DFT results

We ran r2SCAN+rVV10 with HSE06 band edges on Pnma GeSe(001) on Fm-3m AgCl(110) and found that its valence band offset ΔE_v (positive if lower in AgCl) is 0.96 eV and its conduction band offset ΔE_c (positive if lower in AgCl) is -0.07 eV.

We ran r2SCAN+rVV10 on the Ti(0001)–Al-terminated Ti₂AlN(0001) (211 MAX structure) interface (remark: this method failed its lab check) and found that its work of interfacial separation per unit area is 4.05 J/m^2, its work of adhesion (limited to the metal's work of cohesion) is 4.05 J/m^2 and its contact angle θ is 47 °.

When a cubic antiperovskite K₃OI(100)/anti-K2NiF4-type Ca₄Bi₂O(001) junction is calculated with r2SCAN+rVV10, the interface separation energy is 0.93 J/m^2, the shortest nearest-neighbour distance across the interface is 2.18 Å and the potential step due to the interface dipole is -3.12 eV.

When the Mo–O-terminated diamond(100) interface is calculated with r2SCAN with HSE06 band edges (remark: this method failed its lab check), the electron injection barrier is 3.58 eV and the hole injection barrier is 1.71 eV.